formula; symmetry; case; theory; remark; result
Zn4SeTe2S; Cm; -; LDA; -; hole effective mass mh* harmonically averaged over directions 0.278 m_e
SrZnF4; C2/c; Ba at the Sr position (Ba_Sr), 1 in 4; PBEsol; doubtful; energy of substitution 0.22 eV
TiPt4Se5Te5; P3m1; -; MVS; -; "DOS near EF (about ±0.4 eV) 0.366 states/eV per atom; spin polarization P close to the Fermi level 17.87 %; maximum local spin moment 0.212 Bohr magnetons"
TiMo4; R-3m; Sc substituting for Ti, 1 in 7; r²SCAN+SOC; doubtful: it includes the strain energy of another functional's geometry; energy of substitution 0.92 eV
Sc2CoAl3; P6_3/mmc; -; MACE-MPA-0 (machine-learned potential); -; "elastic constant C44 72.53 GPa; Poisson's ratio (Hill) 0.255; polycrystalline P-wave velocity 7.135 km s⁻¹; polycrystalline shear wave velocity 4.093 km s⁻¹; elastic Debye temperature θD 530.4 K"
HfTiTeS2Se; P1; -; LDA; -; DOS near EF (about ±0.4 eV) 0.308 states/eV per atom
CdZnSSe; Pmm2; neutral Zn vacancy defect (Vac_Zn) (site 3 of 3), 24-atom cell; r2SCAN; -; "mean outward NN displacement Δr around the defect -0.039 angstrom; max. displacement of host atoms 0.122 angstrom"
Ni2Ge (dinickel germanide); P6_3/mmc; Ga at the Ge position (Ga_Ge), 1 in 12; PBEsol; -; DOS near EF (about ±0.4 eV) 0.572 states/eV per atom
RbPdF6; -; film with its surfaces parallel to the (11-20) planes, about 8 Å thick (on the ordered crystal's own axes), with Cl for the outermost F; PBEsol; -; "average nearest-neighbor distance ⟨dNN⟩ 2.109 angstrom; thickness d from the bottommost to the topmost atom 7.851 angstrom; substituent–host nearest-neighbor distance in the film 2.246 angstrom"
PdCuSn4; Fmmm; neutral Sn vacancy, 24-atom cell; r²SCAN+D3(BJ)-ATM; -; DOS near EF (about ±0.4 eV) 0.401 states/eV per atom
MgLa2Ni3Sb4; P-4m2; neutral Mg on the Sb site (Mg_Sb) (site 3 of 3), 30-atom cell; r2SCAN; -; "mean outward NN displacement Δr around the defect -0.080 angstrom; max. displacement of host atoms 0.204 angstrom"
Pb4Cd2Te3Se3; C2; -; HSE06; doubtful: the cell and its end members may not have kept one structure; enthalpy of mixing ΔH_mix from the Immm end members Pb2CdSe3 and Pb2CdTe3 11.19 meV per atom
V11Ru; Immm; (001) surface, 6.2 Å film; PBEsol; -; vacuum work function 4.89 eV
(110)-oriented RhPdZnGa surface; P4mm; 6.4 Å film; r2SCAN; -; DOS near EF (about ±0.2 eV) 0.338 states/eV per atom
Si2S3O; C2; -; RPA@r²SCAN; -; enthalpy of mixing ΔH_mix from the I-42d end members SiS2 and SiO2 73.40 meV per atom
ordered Fe3Sn0.5Si0.5; P4/mmm; Sb at the Sn position (Sb_Sn), 1 in 4; PBEsol; -; energy of substitution 0.00 eV
Hf4NbC4; I4/m; neutral Ne interstitial, 36-atom cell; r²SCAN+D3(BJ)-ATM; -; DOS near EF (about ±0.4 eV) 0.327 states/eV per atom
(010)-oriented ZnGePAs surface; Cc; 15.7 Å film; LDA; doubtful: it includes the strain energy of another functional's geometry; E_surf 0.89 J/m2
(001)-oriented SrZnCl4 surface; I4_1/a; 3.6 Å film; HSE06; -; theoretical E_gap 5.98 eV
CrAs2 (chromium diarsenide); C2/m; (100) slab, 7.6 Å film; PBEsol; -; net spin moment 0.29 μB per atom
Sn2BiSbSe6; R3; -; HSE06+D3(BJ); -; theoretical E_gap 0.36 eV
Nb10Si6C; P-31m; neutral interstitial C (C_i), 34-atom cell, from the pure elements; HSE06; doubtful: it includes the strain energy of another functional's geometry; formation enthalpy -0.34 eV
CrRh2Se4; P-1; Mn at the Rh position (Mn_Rh), 1 in 8; PBEsol; -; energy of substitution 0.09 eV
Ti2Ta5; I4/mmm; (100) surface, 6.5 Å film; PBEsol; -; DOS near EF (about ±0.2 eV) 1.206 states/eV per atom